Task: estimate the r²SCAN result for Mn diffusing by the vacancy mechanism in zirconium diboride in #191 (on Zr's site, paired with a vacancy of Zr).
Answer: Bader charge of Mn (at the transition state) 0.74 e, magnetic moment of Mn (at the transition state) 3.43 μB, relaxation volume (at the transition state) -1.4 Å³, shortest Mn-B distance (at the transition state) 2.32 Å and shortest Mn-Zr distance (at the transition state) 2.65 Å